{"formula": "CaCdC2O6", "sg": "R-3", "case": "B substituting for C, 1 in 8", "xc": "PBEsol", "substitutional energy [eV]": -0.64}
{"formula": "chalcopyrite SnCdAs2 (110)", "case": "6.5 Å film", "lab value": "SnCdAs2 (I-42d): electron affinity = 4.9 eV", "xc": "PBE", "electron affinity χ [eV]": 4.56}
{"formula": "orthorhombic NbTiZrN3 (010)", "sg": "Imm2, #44", "case": "6.6 Å film", "xc": "rev-vdW-DF2", "remark": "doubtful: it includes the strain energy of another functional's geometry", "surface energy σ [J/m2]": 1.62}
{"formula": "WReSe4", "sg": "Cm", "xc": "PBE+D3(BJ)", "formation energy per atom [eV/atom]": -0.34}
{"formula": "hexagonal WZrN2 (11-20)", "sg": "P-6m2, #187", "case": "7.3 Å film", "xc": "BLYP", "near-Fermi-level density of states (DOS, window half-width ≈ 0.2 eV) [states/eV per atom]": 0.284}
{"formula": "HfTiGe2Si2", "sg": "F222", "xc": "PBE+SOC", "near-Fermi-level density of states (DOS, window half-width ≈ 0.4 eV) [states/eV per atom]": 0.355}
{"formula": "tetragonal Ni3Co", "sg": "I4/mmm, #139", "lab value": "Co0.25Ni0.75 (alloy, Fm-3m): saturation moment per atom = 0.89 μB", "xc": "PBEsol", "magnetic moment [μB/atom]": 0.87}
{"formula": "zeta-Nb2O5", "lab value": "Nb2O5 (phase not stated): band gap = 3.4 eV (n-type)", "xc": "HSE06@PBE", "calculated electronic band gap [eV]": 4.56}